Computed values

r²SCAN with spin–orbit coupling run on BiPdSbO6 (P-31c) (remark: The undoped crystal's own electrons and holes change the coefficient by 10 μV/K or more up to 10¹⁸ per cm³ at 900 K, and the second set's often at heavier doping and lower temperature too. Those values hang on the gap, and on giving electrons and holes the same relaxation time. r2SCAN usually makes a gap too narrow. HSE06 gives these bands a gap of 2.10 eV) finished: electrical conductivity per relaxation time σ/τ of the undoped material at 600 K = 3.2e-05 ×10¹⁸ per Ω m s
r²SCAN+rVV10 run on CaAg2F6 (P-1) finished: ΔE_hull = 52 meV atom⁻¹
r²SCAN run on CoCr2Se3S (Cm) finished: Curie–Weiss θ = -322 K
r²SCAN+rVV10 run on SrCa2P (R-3m) finished: principal EFG component V_zz at the Sr site = -0.94 ×10²¹ V/m², (V_xx − V_yy)/V_zz at the Sr site = 0.00, abs(C_Q) for Sr = 6.96 MHz, Sr NQR frequency ν_NQR (highest line) = 1.16 MHz, principal EFG component V_zz at the Ca site = 0.81 ×10²¹ V/m², (V_xx − V_yy)/V_zz at the Ca site = 0.00
r²SCAN+rVV10 run on Ca5P3 (I4/mcm) finished: P 3p orbital occupancy per atom = 4.9, phosphorus 3p band centre (filled states only, valence band top at zero) = -2.10 eV
HSE06 with spin–orbit coupling run on Ba4InSbO8 (Cmmm), hole transport finished: (S²σ/τ)_max at T = 300 K = 9.1 ×10¹⁰ W/(m K² s), (S²σ/τ)_max at T = 600 K = 18 ×10¹⁰ W/(m K² s), (S²σ/τ)_max at T = 900 K = 24 ×10¹⁰ W/(m K² s)
r²SCAN with HSE06 band edges run on CaZr2TeO8 (Cmmm), niobium substituting for zirconium, in the growth that favours it most finished: energy of formation for net charge +1 with the electron chemical potential at the VBM = -1.94 eV, energy of formation for net charge -1 with the electron chemical potential at the VBM = 4.14 eV
r²SCAN with HSE06 band edges run on Ca2SnO4 (Imma), Pm on Ca's site, site 4e at 0 0.25 0.61, in the growth that favours it most finished: ΔH_f (E_F = E_VBM + E_g/2) = -0.51 eV
r²SCAN+rVV10 with HSE06 band edges run on F-43m AlP(110) on Im-3 IrSb3(110) finished: valence band offset E_v(AlP) − E_v(IrSb3) = -1.33 eV, conduction band offset E_c(AlP) − E_c(IrSb3) = 0.24 eV
r²SCAN run on Y2Fe2Rh2IrB4 (Fmmm) finished: principal EFG component V_zz at the Fe site = 1.48 ×10²¹ V/m², (V_xx − V_yy)/V_zz at the Fe site = 0.00
HSE06 with spin–orbit coupling run on ZnAl4O7 (C2/c), hole transport (remark: The holes are so heavy that they may hop rather than move in bands, which the calculation assumes) finished: thermopower at 300 K for a doping level of 1e+19 cm⁻³ = 524 uV/K, thermopower at 300 K for a doping level of 1e+20 cm⁻³ = 330 uV/K, thermopower at 300 K for a doping level of 1e+21 cm⁻³ = 159 uV/K
r²SCAN with HSE06 band edges run on K3NaTh2O6 (C2/c), niobium substituting for thorium, site 4e at 0 0.25 0.25 finished: (1+/0) thermodynamic transition level above the valence band edge = 4.29 eV, donor ionization energy (1+/0) = 0.97 eV, acceptor ionization energy (0/1-) = 4.88 eV, (0/1-) thermodynamic transition level below the conduction band edge = 0.38 eV
r²SCAN run on LiOsWO6 (P42nm), 189Os Mössbauer spectroscopy finished: e²qQ for Os = 4.35 mm/s, principal EFG component V_zz at the Os site = 6.11 ×10²¹ V/m², (V_xx − V_yy)/V_zz at the Os site = 0.22
r²SCAN run on Co7Ni9 (Pm-3m) finished: modulus of rigidity = 64.0 GPa, Young's modulus of elasticity = 173 GPa, ν = 0.35, bulk modulus of elasticity = 196 GPa, universal anisotropy factor A_U = 7.2, B/G ratio = 3.06
r²SCAN+rVV10 run on Rb2HgZrCl6 (R-3) finished: principal EFG component V_zz at the Hg site = 8.42 ×10²¹ V/m², (V_xx − V_yy)/V_zz at the Hg site = 0.00
r²SCAN run on MnPdAu2 (P4/mmm), 197Au Mössbauer spectrum finished: ΔE_Q(Au) = -1.21 mm/s, principal EFG component V_zz at the Au site = -11.4 ×10²¹ V/m², (V_xx − V_yy)/V_zz at the Au site = 0.00
r²SCAN run on Ti2MnIr2AuAl2 (P-4m2) finished: principal EFG component V_zz at the Mn site = 0.04 ×10²¹ V/m², principal EFG component V_zz at the Au site = 4.26 ×10²¹ V/m²
r²SCAN run on SrNiIrAl5 (Imm2) finished: principal EFG component V_zz at the Ir site = -4.26 ×10²¹ V/m², (V_xx − V_yy)/V_zz at the Ir site = 0.35, abs(C_Q) for Ir = 84.0 MHz, Ir NQR frequency ν_NQR (highest line) = 42.9 MHz
r²SCAN run on Sc2Co3Pt (P63/mmc) finished: principal EFG component V_zz at the Sc site = 0.20 ×10²¹ V/m², abs(C_Q) for Sc = 1.05 MHz, Sc NQR frequency ν_NQR (highest line) = 0.224 MHz, (V_xx − V_yy)/V_zz at the Co site = 0.42
r²SCAN run on IrSbAs (P21/c) finished: principal EFG component V_zz at the Ir site = 19.5 ×10²¹ V/m², (V_xx − V_yy)/V_zz at the Ir site = 0.42, abs(C_Q) for Ir = 386 MHz, Ir NQR frequency ν_NQR (highest line) = 198 MHz
r²SCAN with HSE06 band edges run on ScTiSbO6 (P-31c), aluminum substituting for titanium, in the growth that favours it most (remark: further charges may be stable) finished: energy of formation for net charge 0 with the electron chemical potential at the VBM = 1.35 eV
r²SCAN run on Si covered by a-Al0.9Hf0.1O1.13N0.28 (remark: a learned potential made the glass; this method failed its lab check) finished: gate dielectric density = 3.823 g/cc, optical dielectric constant of the insulator = 3.201
r²SCAN with spin–orbit coupling run on VRhIrGa (I-4m2) finished: orbital moment μ_L of Ir with magnetisation parallel to [1 −1 0] = 0.014 Bohr magnetons
r²SCAN run on Zn2Ge3O8 (P4332), neutral missing germanium atom, Ge-rich finished: unrelaxed defect formation energy = 12.04 eV, total magnetic moment change ΔM = 2 Bohr magnetons
r²SCAN run on Sr2Ni3IrAs4 (P-4m2) finished: abs(C_Q) for Ir = 163 MHz, Ir NQR frequency ν_NQR (highest line) = 81.4 MHz
r²SCAN+rVV10 run on BaAgAuSnSe4 (C2) finished: root-mean-square displacement of gold atoms along a at 298 K = 0.153 Å, Au rms displacement from equilibrium along b, ⟨u_b²⟩^(1/2), at 298 K = 0.144 Å, u_rms,∥c(Au, 298 K) = 0.128 Å, root-mean-square displacement of tin atoms along a at 298 K = 0.113 Å, Sn rms displacement from equilibrium along b, ⟨u_b²⟩^(1/2), at 298 K = 0.124 Å, u_rms,∥c(Sn, 298 K) = 0.107 Å
HSE06 with spin–orbit coupling run on Bi4Te5S (Cm), electrons finished: (S²σ/τ)_max at T = 900 K = 13 ×10¹⁰ W/(m K² s)
r²SCAN run on La6RhIrPt2 (R3), 193Ir Mössbauer spectroscopy finished: ΔE_Q(Ir) = -0.34 mm/s, principal EFG component V_zz at the Ir site = -2.19 ×10²¹ V/m², (V_xx − V_yy)/V_zz at the Ir site = 0.00
r²SCAN run on Ta14AuS2 (R-3), 197Au Mössbauer spectrum finished: ΔE_Q(Au) = 0.89 mm/s, principal EFG component V_zz at the Au site = 8.40 ×10²¹ V/m², (V_xx − V_yy)/V_zz at the Au site = 0.00
r²SCAN+rVV10 shifted to the HSE06 gap run on C13H11BrO2 (P21) finished: Abbe's number = 7.7
r²SCAN run on In7Sn4Bi (C2/m) finished: ΔE_hull = 63 meV atom⁻¹
r²SCAN with HSE06 band edges run on Sr2AlNbO6 (Fm-3m), Ti on Nb's site, in the growth that favours it most finished: ΔH_f (E_F = E_VBM + E_g/2) = -0.41 eV